[LDA] HfCl2Br2 (space group P2/c): volume = 27.0 Å³/atom
[MACE-MPA-0 (machine-learned potential)] monoclinic NiPd3Ge4 (space group Cc): volume = 15.8 Å³/atom
[MACE-MPA-0 (machine-learned potential)] monoclinic Ni2Cu3Ag3Al2 (space group Pm): volume = 14.3 Å³/atom
[r²SCAN] hexagonal V4AgGaC2 (space group P-6m2): volume = 12.1 Å³/atom
[GGA-PBEsol] rhombohedral CsCO3 (space group R-3c): volume = 23.0 Å³/atom
[PET-OMAD-S (machine-learned potential)] monoclinic Ni4Au2Si7 (space group C2/m): volume = 13.7 Å³/atom
[r²SCAN] Zr3Fe2Rh (space group P4/mmm): volume = 16.8 Å³/atom
[r²SCAN+D3(BJ)] monoclinic Ta2ZnBr2Cl4 (space group C2/m): volume = 21.6 Å³/atom
[GGA-PBEsol] TiTa2Si6 (space group C222): volume = 14.1 Å³/atom
[GGA-PBEsol] triclinic Cd3HgMg2O6 (space group P1): volume = 14.8 Å³/atom
[GGA-PBEsol] tetragonal Rh5Pt3 (space group P4/mmm): volume = 14.1 Å³/atom
[MACE-MPA-0 (machine-learned potential)] Fe2Pt2Cu3Ni3 (space group Pm): volume = 12.8 Å³/atom
[r²SCAN] K8Na4P2BiSb (space group Imm2): volume = 34.3 Å³/atom
[MACE-MPA-0 (machine-learned potential)] Ta2MnIn (space group P4/mmm): volume = 16.8 Å³/atom
[r²SCAN] tetragonal Pd4Se (space group P-42_1c): volume = 15.9 Å³/atom
[HSE] monoclinic LaO2 (space group C2/m): volume = 15.4 Å³/atom